{"compound": "Nb3V2C2N3", "space_group": "P3m1", "system": "Zr substituting for Nb (site 1 of 3), 1 in 12", "method": "optB88-vdW", "remark": "doubtful: it includes the strain energy of another functional's geometry", "ΔE_sub [eV]": 0.31}
{"compound": "Nb3B4", "space_group": "C2/m", "system": "Na substituting for Nb (12-fold site), 1 in 15", "method": "PET-MAD-S 1.6 (machine-learned potential)", "ΔE_sub [eV]": 3.02}